Simulation summary

[HSE06 on r²SCAN geometries] amorphous InGaZnO₄ with a low mass density of 5.53 g cm⁻³, O atom (neighbours Ga at 1.81 Å (which has 4 O), Ga at 1.83 Å (4 O), In at 2.26 Å (3 O); 2.77 Å from the defect) at an O vacancy holding one H (charge -1; as H on metal; the missing O was bonded to 4 In; nearest metals In at 1.9 Å, In at 2.0 Å, In at 2.5 Å, In at 2.7 Å and Ga at 3.6 Å) (remark: such values missed their lab check; a learned potential made the glass; metals trap two of the electrons, and in HSE06 such forms are almost never as stable as charge +1; includes a lasting rearrangement of the glass): ¹⁷O quadrupole coupling constant (C_Q) = 5.93 MHz, asymmetry parameter η of the electric field gradient tensor = 0.42